surface reaction SiCl₃_ads → SiCl₂_ads + Cl_ads on single-crystal Mo(111) by optB88-vdW//rev-vdW-DF2 (remark: the same calculation in rev-vdW-DF2 missed its lab check; further bonds break past the saddle) -> activation energy (E_a) relative to the adsorbed reactant state 0.22 eV
SiF(CH₃)₂* → SiFCH₃* + CH₃* on Ru(0001) by r²SCAN+rVV10//rev-vdW-DF2 (remark: the same calculation in rev-vdW-DF2 missed its lab check) -> activation energy (E_a) relative to the adsorbed reactant state 0.23 eV